ωB97M-V/SMD//B3LYP-D4 gives scission of the Hf–O linkage in Hf(OH)₃–OZr(OH)₃ (cluster representing doped or mixed HfO₂) by the HF₂⁻ anion in water (3 additional explicit water molecules, 1 M etchant, pathway in which the metal first binds the incoming group) (remark: this method missed its lab check; includes the metal's uptake of water; the metal may hold too few waters; forms with a further bridge, which can be much lower, were left out) an electronic energy of the product complex relative to the separated reactants of -226.0 kJ/mol.
ωB97M-V/SMD//B3LYP-D4 gives the aqueous Si(GeH₃)(OH)₂-GeH₃ + F⁻ reaction (Si–Ge cleavage, SiGe cluster model) (1 M etchant, 4 more waters treated explicitly, associative channel) (remark: this method missed its lab check) an electronic energy of the product complex relative to the separated reactants of -131.6 kJ/mol.